First-principles data

compound	system	method	remark	d_TS(H–O) of the bond formed in the reaction [angstrom]	d_TS(Ru–N) of the bond formed in the reaction [angstrom]	d_TS(N–H) of the bond cleaved in the reaction [angstrom]	minimum possible magnitude of the transition state's imaginary frequency [cm^-1]
amorphous Si3N4 with 4.3 NH2 and 4.3 NH per nm²	reaction N-H* + RuO4 → N-RuO3(OH)*, 1.16 nm² cell	r2SCAN+rVV10	one patch of a glass that a learned potential made; the slab has a lower form	1.19	2.30	1.33	1430